DFT results

formula; system; theory; remark; mean ICOHP of the intact back bonds to Sr, Ti before the modification (surface O bonded to 1 H of the added atoms) [eV]; mean ICOHP of the intact back bonds to Sr, Ti after the modification (surface O bonded to 1 H of the added atoms) [eV]
SrO-terminated, hydroxylated and reconstructed tetragonal SrTiO3(001) surface with two-Sr-bridging OH and lattice OH, after uptake of 5.0 HCl per nm²; 1.21 nm² cell; r2SCAN+rVV10; "a rebuilt layer, which a real surface needn't reach; from a provisional projection"; -2.61; -1.55